Crystal, System, Method, Average distance from indium to the bound phosphoryl oxygen [Å], Mean In–O(water) bond distance [Å], no. of H-bonds donated to outer H₂O, no. of H-bonds accepted from outer H₂O
aqueous-phase [In(C2H6O7P2)(H2O)4]+, "octahedral, singlet, ligand bound by 2 phosphoryl O, protonated at alcohol O and phosphoryl O ×2; ligand, in any protonation state: 1-hydroxyethane-1,1-diphosphonate", B3LYP-D4/C-PCM with 12 explicit outer waters, 2.181, 2.179, 8, 3